First-principles data

When In4NPAs2 [I-4] is calculated with PBEsol+D3(BJ), the enthalpy of formation is -0.06 eV atom⁻¹.
We ran PET-OMAD-S (machine-learned potential) on GePb3S3Se [Pmmm] and found that its enthalpy of formation is -0.44 eV atom⁻¹.
We ran HSE06 on HgPb3SeTe3 [Amm2] and found that its enthalpy of formation is -0.39 eV atom⁻¹.
We ran BEEF-vdW on Ga4AsP2Sb [I-4] and found that its enthalpy of formation is -0.31 eV atom⁻¹.